Simulation summary

According to DFT (r2SCAN), a neutral Ba-on-Zr antisite in Ba3Zr2TaO9 (P-3m1) (30-atom cell) has an average displacement of first-nearest-neighbor atoms away from the defect site of 0.266 Å and a displacement d_max of the most displaced host atom of 0.886 Å.
At the DFT (r2SCAN) level, a neutral V(Cu) center in CaCuO2 (Cmcm) (supercell size: 32 atoms) shows an average displacement of first-nearest-neighbor atoms away from the defect site of 0.148 Å and a displacement d_max of the most displaced host atom of 0.186 Å.
According to DFT (r2SCAN), a neutral V(N) center (site 2 of 3) in ordered Hf0.25Ti1.75N (Imm2) (supercell size: 36 atoms) has an average displacement of first-nearest-neighbor atoms away from the defect site of 0.040 Å and a displacement d_max of the most displaced host atom of 0.074 Å.
At the DFT (r2SCAN) level, a neutral V(O) center (next to 1 Sc and 1 Ta) in K3ScTa2O9 (P-3m1) (supercell size: 30 atoms) shows an average displacement of first-nearest-neighbor atoms away from the defect site of 0.298 Å and a displacement d_max of the most displaced host atom of 0.310 Å.
According to DFT (PBEsol), a neutral Ge vacancy (next to 1 S, 3 Se and 2 Te) in Ge5S2Se2Te (Cm) (30-atom cell) has an average displacement of first-nearest-neighbor atoms away from the defect site of 0.003 Å and a displacement d_max of the most displaced host atom of 0.271 Å.
According to DFT (r2SCAN), a neutral Al vacancy (next to 2 As and 2 Sb) in InAl3As3Sb (Amm2) (32-atom cell) has an average displacement of first-nearest-neighbor atoms away from the defect site of -0.232 Å and a displacement d_max of the most displaced host atom of 0.424 Å.
At the DFT (r2SCAN) level, a neutral V(Zn) center (site 2 of 4) in YSc3Zn8 (P3m1) (supercell size: 36 atoms) shows an average displacement of first-nearest-neighbor atoms away from the defect site of 0.020 Å and a displacement d_max of the most displaced host atom of 0.227 Å.
At the DFT (r2SCAN) level, a neutral Co-on-Ge antisite in Y2Co3Ge (P63/mmc) (36-atom cell) shows an average displacement of first-nearest-neighbor atoms away from the defect site of -0.046 Å and a displacement d_max of the most displaced host atom of 0.093 Å.
According to DFT (r2SCAN), a neutral Co(Fe) center (site 1 of 3) in Fe14CoPt (Pm-3m) (supercell size: 32 atoms) has an average displacement of first-nearest-neighbor atoms away from the defect site of -0.017 Å and a displacement d_max of the most displaced host atom of 0.018 Å.
At the DFT (r2SCAN) level, a neutral V(Al) center (site 2 of 4) in Ga3Al4As2Sb5 (P1) (supercell size: 28 atoms) shows an average displacement of first-nearest-neighbor atoms away from the defect site of -0.293 Å and a displacement d_max of the most displaced host atom of 0.366 Å.
At the HSE06+D3 level, a neutral V(H) center in H4NI phase III (supercell size: 48 atoms) shows an average displacement of first-nearest-neighbor atoms away from the defect site of -0.507 Å and a displacement d_max of the most displaced host atom of 0.590 Å.
According to DFT (r2SCAN), a neutral V(Se) center (next to 1 Cd and 3 Hg) in ordered Cd0.5Hg0.5S0.25Se0.75 (R3m) (supercell size: 32 atoms) has an average displacement of first-nearest-neighbor atoms away from the defect site of -0.356 Å and a displacement d_max of the most displaced host atom of 0.651 Å.
According to DFT (r2SCAN), a neutral In vacancy (site 1 of 5) in In12GaSn3 (P4/mmm) (32-atom cell) has an average displacement of first-nearest-neighbor atoms away from the defect site of -0.138 Å and a displacement d_max of the most displaced host atom of 0.276 Å.
According to DFT (r2SCAN), a neutral Cr vacancy in Mo2CrIr5 (Amm2) (32-atom cell) has an average displacement of first-nearest-neighbor atoms away from the defect site of 0.003 Å and a displacement d_max of the most displaced host atom of 0.082 Å.
At the hybrid DFT (HSE06) level, a neutral V(Te) center (site 4 of 6) in Cd6HgSeTe6 (R3m) (supercell size: 42 atoms) shows an average displacement of first-nearest-neighbor atoms away from the defect site of -0.069 Å and a displacement d_max of the most displaced host atom of 1.891 Å.
According to DFT (r2SCAN), a neutral V(F) center in silver monofluoride (P63/mmc) (supercell size: 36 atoms) has an average displacement of first-nearest-neighbor atoms away from the defect site of -0.143 Å and a displacement d_max of the most displaced host atom of 0.149 Å.
According to DFT (r2SCAN), a neutral V(Al) center in ordered YSc1.5Al0.5N3 (C2) (supercell size: 48 atoms) has an average displacement of first-nearest-neighbor atoms away from the defect site of 0.246 Å and a displacement d_max of the most displaced host atom of 0.294 Å.
At the DFT (r2SCAN) level, a neutral V(Co) center in CoGa5 (I4/mcm) (supercell size: 24 atoms) shows an average displacement of first-nearest-neighbor atoms away from the defect site of -0.001 Å and a displacement d_max of the most displaced host atom of 0.141 Å.
According to DFT (r2SCAN), a neutral V(N) center (site 3 of 6) in Hf6ZrCN6 (R3m) (supercell size: 56 atoms) has an average displacement of first-nearest-neighbor atoms away from the defect site of 0.022 Å and a displacement d_max of the most displaced host atom of 0.036 Å.
At the DFT (r2SCAN) level, a neutral Ca(La) center in CaLa2CoBi (P4/mmm) (supercell size: 30 atoms) shows an average displacement of first-nearest-neighbor atoms away from the defect site of 0.244 Å and a displacement d_max of the most displaced host atom of 0.244 Å.
According to DFT (r2SCAN), a neutral Y-on-Ge antisite (site 1 of 2) in Y8Ge5Te (I-4) (28-atom cell) has an average displacement of first-nearest-neighbor atoms away from the defect site of 0.168 Å and a displacement d_max of the most displaced host atom of 0.232 Å.
According to DFT (PBEsol), a neutral Pd vacancy (site 4 of 5) in MnPd12Sb3 (P4/mmm) (32-atom cell) has an average displacement of first-nearest-neighbor atoms away from the defect site of -0.052 Å and a displacement d_max of the most displaced host atom of 0.200 Å.
According to DFT (r2SCAN), a neutral V(In) center (4-fold site) in ordered InGa0.5Al0.5O3 (P1) (supercell size: 30 atoms) has an average displacement of first-nearest-neighbor atoms away from the defect site of -0.112 Å and a displacement d_max of the most displaced host atom of 0.384 Å.
According to DFT (r2SCAN), a neutral Ba-on-In antisite (site 2 of 3) in Ba2AgZn3In4 (P-4m2) (30-atom cell) has an average displacement of first-nearest-neighbor atoms away from the defect site of 0.324 Å and a displacement d_max of the most displaced host atom of 0.354 Å.
According to DFT (r2SCAN), a neutral V(Zn) center (site 2 of 8) in ordered Mg0.1Cd0.1Zn0.8Te (P1) (supercell size: 40 atoms) has an average displacement of first-nearest-neighbor atoms away from the defect site of -0.095 Å and a displacement d_max of the most displaced host atom of 0.127 Å.
At the DFT (r2SCAN) level, a neutral Sr(In) center (5-fold site) in Sr3In7Ga4 (P-1) (supercell size: 28 atoms) shows an average displacement of first-nearest-neighbor atoms away from the defect site of 0.117 Å.
At the DFT (r2SCAN) level, a neutral V(As) center (site 1 of 2) in La6BiAs3Te2 (P-1) (supercell size: 36 atoms) shows an average displacement of first-nearest-neighbor atoms away from the defect site of 0.082 Å and a displacement d_max of the most displaced host atom of 0.109 Å.
According to DFT (PBEsol), a neutral V(Al) center (site 3 of 3) in Ga2Al5P7 (Imm2) (supercell size: 28 atoms) has an average displacement of first-nearest-neighbor atoms away from the defect site of -0.124 Å and a displacement d_max of the most displaced host atom of 0.247 Å.
According to DFT (r2SCAN), a neutral Ta-on-W antisite (site 1 of 3) in TaW5 (C2/m) (36-atom cell) has an average displacement of first-nearest-neighbor atoms away from the defect site of 0.019 Å and a displacement d_max of the most displaced host atom of 0.020 Å.
At the DFT (PBEsol) level, a neutral V(Te) center (site 4 of 8) in ordered Cd0.5Zn0.5Te (R3m) (supercell size: 48 atoms) shows an average displacement of first-nearest-neighbor atoms away from the defect site of -0.458 Å and a displacement d_max of the most displaced host atom of 0.722 Å.
According to DFT (r2SCAN), a neutral V(Na) center (site 2 of 2) in Na2GeHfSe4 (P2/m) (supercell size: 32 atoms) has an average displacement of first-nearest-neighbor atoms away from the defect site of 0.009 Å and a displacement d_max of the most displaced host atom of 0.074 Å.
At the DFT (r2SCAN) level, a neutral V(Sr) center in Sr3RuO6 (R-3) (supercell size: 40 atoms) shows an average displacement of first-nearest-neighbor atoms away from the defect site of 0.203 Å and a displacement d_max of the most displaced host atom of 0.424 Å.